Task: estimate the DFT-LDA result for ordered AlP$_{0.5}$As$_{0.5}$ [R3m].
Answer: lowest optical phonon at the zone centre (negative if imaginary) 86.41 cm⁻¹

Task: estimate the GGA-PBEsol result for ScN [P63mc] (on the lattice of InN).
Answer: lowest optical phonon at the zone centre (negative if imaginary) 169.5 cm⁻¹

Task: estimate the GGA-PBE result for GaAl2Sb2As [P3m1].
Answer: lowest optical phonon at the zone centre (negative if imaginary) 44.22 cm⁻¹

Task: estimate the EAM (force field) result for CoNiAl$_2$ [Fm-3m].
Answer: lowest optical phonon at the zone centre (negative if imaginary) 167.4 cm⁻¹

Task: estimate the DFT-LDA result for cubic InAs [F-43m] (+1.5% uniaxial deformation along [111]).
Answer: lowest optical phonon at the zone centre (negative if imaginary) 212.1 cm⁻¹

Q: What does MACE-MPA-0 (machine-learned potential) give for ordered AlAs$_{0.5}$Sb$_{0.5}$ [P3m1]?
A: The lowest optical phonon at the zone centre (negative if imaginary) is 64.24 cm⁻¹.

Task: estimate the GGA-PBE result for ordered In$_{0.2}$Ga$_{0.6}$Al$_{0.2}$Sb [R3m].
Answer: lowest optical phonon at the zone centre (negative if imaginary) 29.53 cm⁻¹

Q: What does GGA-PBE give for ordered K$_{0.5}$Rb$_{0.5}$H [P4/mmm]?
A: The lowest optical phonon at the zone centre (negative if imaginary) is 30.64 cm⁻¹, the mean electronic relative permittivity is 3.154, the long-wavelength refractive index (mean over directions) is 1.776 and the birefringence (extraordinary less ordinary index) is -0.003.

Q: What does MACE-MPA-0 (machine-learned potential) give for SrTiO$_3$ [P4mm] (+1.6% (001) biaxial strain, out-of-plane dimension fixed)?
A: The lowest optical phonon at the zone centre (negative if imaginary) is -167.9 cm⁻¹.

Task: estimate the PET-MAD-S 1.6 (machine-learned potential) result for CdZnSe2 [P3m1].
Answer: lowest optical phonon at the zone centre (negative if imaginary) 43.93 cm⁻¹

Task: estimate the rigid-ion Morse (force field) result for ordered Sn$_{0.5}$Si$_{0.5}$O$_2$ [F-43m].
Answer: lowest optical phonon at the zone centre (negative if imaginary) 76.62 cm⁻¹

Q: What does DFT-LDA give for Sn$_2$Si [P3m1]?
A: The lowest optical phonon at the zone centre (negative if imaginary) is 34.80 cm⁻¹.